Simulation summary

* monoclinic Cu4SiGeSe6 (Cm): DFT-PBEsol lowest q = 0 optical phonon frequency ν_opt (minus sign if imaginary) 49.65 cm-1
* tetragonal PtPdNb (I4mm): DFT-HSE06 (remark: doubtful: differences from other cells or methods may come from unequal k-meshes, smearings or other settings) lowest q = 0 optical phonon frequency ν_opt (minus sign if imaginary) 130.4 cm-1
* tetragonal W2ScSi2 (P4/mbm): DFT-PBEsol lowest q = 0 optical phonon frequency ν_opt (minus sign if imaginary) 75.57 cm-1
* tetragonal ScTiCu4SiAl (P4/mmm): DFT-PBEsol lowest q = 0 optical phonon frequency ν_opt (minus sign if imaginary) 59.56 cm-1
* rhombohedral MgCd4S4Se (R3m): DFT-r2SCAN lowest q = 0 optical phonon frequency ν_opt (minus sign if imaginary) 28.08 cm-1, ⟨ε∞⟩ 5.291, mean long-wavelength refractive index 2.300
* monoclinic AlZnCo3Ca (P2/m): DFT-r2SCAN lowest q = 0 optical phonon frequency ν_opt (minus sign if imaginary) 134.9 cm-1
* tetragonal Bi3Mg4K2Cs2Sb (I4mm): DFT-PBEsol lowest q = 0 optical phonon frequency ν_opt (minus sign if imaginary) 50.93 cm-1
* monoclinic As4Se5 (P2_1/m): rVV10 lowest q = 0 optical phonon frequency ν_opt (minus sign if imaginary) 17.76 cm-1